First-principles data

PBEsol+D3(BJ) gives monoclinic InGa2Al3P3As3 (Cm, monoclinic) (remark: doubtful: it includes the strain energy of another functional's geometry) an enthalpy of mixing ΔH_mix from the R3m end members GaAlPAs and InAlPAs of -2.874 meV atom⁻¹.